DFT results

When the Pd-Cu-Au compound Pd₂Cu₄Au₃ in #12 is calculated with DFT-r2SCAN, the real part of the dielectric constant at a wavelength of 633 nm is -8.5 and the imaginary relative permittivity (2nk) at 633 nm is 15.
We ran DFT-r2SCAN on Ta₄GeC₂Sb in #187 and found that its real part of the dielectric constant at a wavelength of 633 nm is -2.2 and its imaginary relative permittivity (2nk) at 633 nm is 22.
We ran DFT-r2SCAN on the Y-Pt-Zn compound Y₂Pt₉Zn in #123 and found that its real part of the dielectric constant at a wavelength of 633 nm is 13 and its imaginary relative permittivity (2nk) at 633 nm is 24.
We ran DFT-r2SCAN on the lanthanum zinc aluminum silicide La₂Zn₄Al₃Si in #115 and found that its real part of the dielectric constant at a wavelength of 633 nm is -1.2 and its imaginary relative permittivity (2nk) at 633 nm is 28.
We ran DFT-r2SCAN on the Zr-Au-Al compound Zr₂AuAl in #139 and found that its real part of the dielectric constant at a wavelength of 633 nm is -0.52 and its imaginary relative permittivity (2nk) at 633 nm is 12.
We ran DFT-r2SCAN on the Mo-Rh-Ir compound Mo₂RhIr in #25 and found that its real part of the dielectric constant at a wavelength of 633 nm is 13 and its imaginary relative permittivity (2nk) at 633 nm is 30.
We ran DFT-r2SCAN on Sc4Pd3Pt in R-3m and found that its real part of the dielectric constant at a wavelength of 633 nm is -5.5 and its imaginary relative permittivity (2nk) at 633 nm is 5.7.
When the Mn-Ni-Zn-Ga compound MnNiZnGa in #216 is calculated with DFT-r2SCAN, the real part of the dielectric constant at a wavelength of 633 nm is -0.42 and the imaginary relative permittivity (2nk) at 633 nm is 8.8.
When the Co-Cu-Al compound CoCu₂Al₈ in #12 is calculated with DFT-r2SCAN, the real part of the dielectric constant at a wavelength of 633 nm is -8.4 and the imaginary relative permittivity (2nk) at 633 nm is 31.
When rutile-type iridium oxide is calculated with DFT-r2SCAN, the real part of the dielectric constant at a wavelength of 633 nm is 0.37 and the imaginary relative permittivity (2nk) at 633 nm is 3.2.
When the Tb-Pt-In compound TbPt₂In in #194 is calculated with DFT-r2SCAN, the real part of the dielectric constant at a wavelength of 633 nm is -4.0 and the imaginary relative permittivity (2nk) at 633 nm is 13.
We ran DFT-r2SCAN on the La-Rh-Pt compound La₂RhPt in #11 and found that its real part of the dielectric constant at a wavelength of 633 nm is 6.3 and its imaginary relative permittivity (2nk) at 633 nm is 24.